ZrMoN2 (space group No. 164) / MACE-MPA-0 (machine-learned potential) / minimum optical phonon frequency ω_min at the Γ point (imaginary modes negative) 106.3 1/cm
MoSi2-type OsAl2 / DFT-r2SCAN / minimum optical phonon frequency ω_min at the Γ point (imaginary modes negative) 256.6 1/cm
InOF (indium oxyfluoride) (space group No. 70), +6.75% shear strain between [100] and [010] / PET-OMat-S (machine-learned potential) / minimum optical phonon frequency ω_min at the Γ point (imaginary modes negative) -37.45 1/cm
La4Y2O9 (space group R3), +1% biaxial strain in the (0001) plane / DFT-r2SCAN / minimum optical phonon frequency ω_min at the Γ point (imaginary modes negative) 83.21 1/cm
RbSrLaMoO6 (space group No. 216) / MACE-MPA-0 (machine-learned potential) / minimum optical phonon frequency ω_min at the Γ point (imaginary modes negative) -163.0 1/cm
InSbSe2Te (space group No. 160) / MACE-MPA-0+D3(BJ) (machine-learned potential) / minimum optical phonon frequency ω_min at the Γ point (imaginary modes negative) 42.87 1/cm
ordered CdS0.5Te0.5 (space group No. 156), +1.5% biaxial strain in the (0001) plane, other dimensions held / DFT-PBEsol / minimum optical phonon frequency ω_min at the Γ point (imaginary modes negative) 32.25 1/cm
Ge2Si (space group P-3m1) / DFT-r2SCAN / minimum optical phonon frequency ω_min at the Γ point (imaginary modes negative) 69.27 1/cm
SrO2 (strontium peroxide) (space group No. 139) / PBE+D3(BJ) / minimum optical phonon frequency ω_min at the Γ point (imaginary modes negative) 57.71 1/cm
In4P3Sb (space group Amm2) / SevenNet-l3i5 (machine-learned potential) / minimum optical phonon frequency ω_min at the Γ point (imaginary modes negative) 42.61 1/cm
Cu6AlGe (space group No. 25) / SevenNet-l3i5 (machine-learned potential) / minimum optical phonon frequency ω_min at the Γ point (imaginary modes negative) 87.09 1/cm
Sn3SSe2 (space group P-3m1), at 4.5 GPa / vdW-DF-C09 / minimum optical phonon frequency ω_min at the Γ point (imaginary modes negative) 74.54 1/cm
ordered Si0.375Ge0.625 (space group No. 215), +0.5% biaxial strain in the (001) plane / GFN1-xTB (tight binding) / minimum optical phonon frequency ω_min at the Γ point (imaginary modes negative) 70.55 1/cm
Sb2Te3 (antimony telluride), sheet / DFT (LDA) / minimum optical phonon frequency ω_min at the Γ point (imaginary modes negative) 49.91 1/cm
ordered SrZr0.5Ti0.5O3 (space group No. 123) / rigid-ion Morse (force field) / minimum optical phonon frequency ω_min at the Γ point (imaginary modes negative) -79.43 1/cm
ordered SnTe0.5S0.5 (space group No. 123), on the lattice of Pb2TeS / MACE-MPA-0 (machine-learned potential) / minimum optical phonon frequency ω_min at the Γ point (imaginary modes negative) -143.2 1/cm
PbFe2SnO6 (space group P4/mmm) / SevenNet-0 (machine-learned potential) / minimum optical phonon frequency ω_min at the Γ point (imaginary modes negative) -172.8 1/cm
Hf5Nb3C8 (space group No. 99) / SevenNet-l3i5 (machine-learned potential) / minimum optical phonon frequency ω_min at the Γ point (imaginary modes negative) 58.89 1/cm
BeHfSi (space group No. 194) / DFT-PBE / minimum optical phonon frequency ω_min at the Γ point (imaginary modes negative) 126.0 1/cm
hcp Fe (space group P63/mmc) / SevenNet-0 (machine-learned potential) / minimum optical phonon frequency ω_min at the Γ point (imaginary modes negative) 141.1 1/cm
NaPt2S3 (space group No. 166) / MACE-MPA-0 (machine-learned potential) / minimum optical phonon frequency ω_min at the Γ point (imaginary modes negative) 66.06 1/cm
InN (space group F-43m), -1.6% biaxial strain in the (001) plane / DFT-PBEsol / minimum optical phonon frequency ω_min at the Γ point (imaginary modes negative) 457.7 1/cm
Si (silicon), sheet / revPBE+D3(BJ) / minimum optical phonon frequency ω_min at the Γ point (imaginary modes negative) -134.8 1/cm
ordered W0.5Mo0.5S2 (space group No. 187), +2% biaxial strain in the (0001) plane, other dimensions held / PBE+D3(BJ) / minimum optical phonon frequency ω_min at the Γ point (imaginary modes negative) 30.04 1/cm